Simulation summary

Q: What does PBEsol on HSE06 geometries give for a vanadium-for-gallium substitution in zinc-blende GaAs (charge 0, spin 1, about Td symmetry, nucleus: As with 3 Ga at 2.45 to 2.46 Å and 1 V at 2.47 Å, 2.47 Å from the atom with the most spin, mean of 4 alike)?
A: The quadrupole coupling eQVzz/h of ⁷⁵As is -72.8 MHz and the net spin on the atom (in its Voronoi cell) is -0.030 electrons.